DFT results

| crystal | space group | case | lab value | method | remark | result |
|---|---|---|---|---|---|---|
| SrCuAsF | No. 129 | [100]–[001] shear strain: +3.38% | - | hybrid DFT (HSE06) | without LO-TO splitting | maximum zone-center phonon frequency (no LO-TO splitting) 285 cm⁻¹ |
| L21 MnCo2Sn | - | ε_biax = -3% in the (001) plane | unstrained MnCo2Sn (Fm-3m): saturation moment per atom 1.27 μB | DFT-PBEsol | - | total magnetic moment per atom 1.3 μB per atom |
| ZnGePAs | No. 160 | - | - | DFT (LDA) | - | atomic volume 21 Å^3/atom |
| Cs2SiCl5I | I4mm | - | - | N12 | - | atomic volume 34 Å^3/atom |
| hafnia (HfO2) | No. 137 | uniaxial strain ε = +1.5% along [001] | - | MACE-MPA-0 (machine-learned potential) | - | strain energy per atom 1.908 meV atom⁻¹; uniaxial stress (+ tensile, − compressive) 3.511 GPa |
| TaTiN2 | Pmma | - | - | DFT-PBEsol | - | electronic density of states near the Fermi level (within about 0.2 eV) 0.458 states/eV per atom; Hill shear modulus 216.9 GPa; Young's modulus (Voigt–Reuss–Hill average) 528.0 GPa; VRH Poisson's ratio 0.217; isotropic aggregate V_P 7.559 km/s; isotropic aggregate V_S 4.544 km/s |
| TiTaCu | P4/nmm | on the lattice of TiWCu | - | hybrid DFT (HSE06) | - | electronic density of states near the Fermi level (within about 0.2 eV) 0.684 states/eV per atom |
| ReWSe3Te | No. 156 | - | - | rVV10 | - | compression modulus 45 GPa |